Calculated properties

Within hybrid DFT (HSE06), NeTl2Ca3O4 (P-3m1) is found to have a calculated direct band gap of 3.00 eV.
Within hybrid DFT (HSE06), Au2CsO2Rb (Immm) is found to have a calculated direct band gap of 2.66 eV.
Within hybrid DFT (HSE06), chalcopyrite As2SnZn is found to have a calculated direct band gap of 0.70 eV. In experiments on it, the band gap is 0.67 eV.
Cu2KS4V (Ama2) was studied in hybrid DFT (HSE06), where its calculated direct band gap equals 2.14 eV.
Within hybrid DFT (HSE06), ClMg2N4Y3 (P-3m1) is found to have a calculated direct band gap of 0.56 eV.
Within DFT (r2SCAN), AgCuGdI5 (Cc) is found to have a calculated direct band gap of 1.63 eV.
Within hybrid DFT (HSE06), AlK2S5Ta (P-1) is found to have a calculated direct band gap of 1.57 eV.
S25Se3V14 (P3) was studied in hybrid DFT (HSE06), where its calculated direct band gap equals 0.94 eV.
Within r2SCAN0, calcite-type NNaO3 is found to have a calculated direct band gap of 6.74 eV, a crystal density of 2.35 g/cm^3 and a formation energy with respect to competing phases of -242 meV atom⁻¹. In the lab, it shows a density of 2.29 g/cm³ (nitratite).
PdPt2Sn3Ti3 (P3m1) was studied in hybrid DFT (HSE06), where its calculated direct band gap equals 1.67 eV.
Within hybrid DFT (HSE06), NaSbSe2 (R-3m) is found to have a calculated direct band gap of 1.41 eV. Experiment gives NaSbSe2 (Fm-3m) a band gap of 1.3 eV (298 K, approximate).
Cl3CsHg2 (P4/mmm) was studied in hybrid DFT (HSE06), where its calculated direct band gap equals 1.95 eV.